Simulation summary

The substitutional Ag-S pair (both on Cu sites) in copper (space group Fm3̄m) (3.59 Å pair in a 108-site cell, parent sites 3.57 Å apart, 4 host atoms common to both first shells) was studied in r2SCAN meta-GGA (remark: this method missed its lab check on indium's pairs in Cu and Ag), where its binding energy (positive if they attract) equals 0.025 eV. The substitutional Al-P pair (both on Ru sites) in ruthenium (space group P6₃/mmc) (96-site supercell, pair separation 5.00 Å, ideal site separation 5.06 Å, 1 common host neighbor) was studied in PBEsol on rescaled r²SCAN geometries (remark: the same calculation in r2SCAN missed its lab check on indium's pairs in Cu and Ag; the interaction reaches far, so further shells and periodic images may matter), where its binding energy (positive if they attract) equals 0.097 eV. Within PBEsol on rescaled r²SCAN geometries, the W_Mo-O_i pair in molybdenum (space group Im3̄m) (108-site cell, d_pair = 3.54 Å, 2 host neighbors in common, CN(O–Mo) = 6) (remark: not checked against measurements) is found to have a binding energy (positive if they attract) of -0.015 eV.